Q: What does PBE0-D3(BJ)//ωB97X-D3(BJ) give for H⁻ formation from gaseous TeH(NiPr₂) by electron-induced ion-pair dissociation, leaving Te(NiPr₂)⁺ (remark: not checked against measurements; a ground state's spin is unsure)?
A: The thermochemical threshold at 0 K is 8.88 eV.

Q: What does transition-state theory on HSE06-D3(BJ)//r2SCAN+rVV10 with a CCSD(T) cluster correction give for the etch step (*O)3Si(OCH3) + HCl(g) → (*O)3SiCl + CH3OH(g) (HCl replacing OCH3) on OCH₃-terminated α-cristobalite SiO₂(101) at 4.9 OCH₃ nm⁻² (cell area 1.63 nm²) (remark: r2SCAN+rVV10 missed its lab check on barriers)?
A: The log10 of the reaction rate per free site in s⁻¹ from the gas phase at 1 Torr and 25 °C is -19.5, the log10 of the reaction rate per free site in s⁻¹ from the gas phase at 1 Torr and 250 °C is -10.2, the log10 of the reaction rate per free site in s⁻¹ from the gas phase at 1 Torr and 600 °C is -5.2, the log₁₀ of the surface reaction rate constant k (s⁻¹) from the adsorbed state at 25 °C is -13.9 and the log₁₀ of the surface reaction rate constant k (s⁻¹) from the adsorbed state at 250 °C is -2.9.

Q: What does r²SCAN give for a free-standing [001] nanowire (d = 0.93 nm) of PdSi (palladium monosilicide) (Pnma) (28 atoms per unit cell, composition Pd₁₄Si₁₄) (remark: this method missed its lab check on elements' work functions; partly reconstructed from the ideal cut)?
A: The work function Φ is 4.46 eV.

Task: estimate the r2SCAN on HSE06 geometries result for substitutional molybdenum (Mo_C) in cubic diamond (carbon) (charge 0, spin 1, about Td symmetry, nucleus: C with 4 C at 1.52 to 1.54 Å, 5.07 Å from the atom with the most spin, mean of 12 alike) (remark: in a test radical the isotropic part was over 25% off the all-electron value).
Answer: carbon-13 contact hyperfine coupling 0.99 MHz and b(¹³C) (where A∥ = a + 2b) 0.14 MHz